Calculated properties

Q: What does HSEsol give for monoclinic Au2SbAsO8 (C2, no. 5)?
A: The theoretical smallest valence-to-conduction band gap at the same k-point is 3.504 eV.

Experimentally, SiC (cubic, F-43m) has a smallest direct gap of 6.0 eV (300 K).
Q: What does r2SCAN+rVV10 give for SiC (P63mc)?
A: The theoretical smallest valence-to-conduction band gap at the same k-point is 3.483 eV.

Q: What does revPBE+D3(BJ) give for tetragonal Al4PSbAs2 (I-4, no. 82) (+0.8% equibiaxial strain in (001))?
A: The theoretical smallest valence-to-conduction band gap at the same k-point is 1.196 eV.

Q: What does HSE give for LiScCo4Se8 (F-43m)?
A: The theoretical smallest valence-to-conduction band gap at the same k-point is 1.837 eV.

Q: What does HSE give for hexagonal SiGe (P-6m2, no. 187) (under an applied pressure of 1 GPa)?
A: The theoretical smallest valence-to-conduction band gap at the same k-point is 0.867 eV.

Task: estimate the GGA-PBE result for HfTi3O8 (C2/m) (-1.5% uniaxial strain along [010]).
Answer: theoretical smallest valence-to-conduction band gap at the same k-point 1.984 eV

Measurements on In2O3 (bixbyite, Ia-3) find a band gap of 2.9 eV (direct).
Q: What does HSE06@PBE give for rhombohedral In2O3 (R3m, no. 160)?
A: The theoretical smallest valence-to-conduction band gap at the same k-point is 2.163 eV.

Task: estimate the HSE06@PBE result for SnZn3O4 (Cm).
Answer: theoretical smallest valence-to-conduction band gap at the same k-point 2.268 eV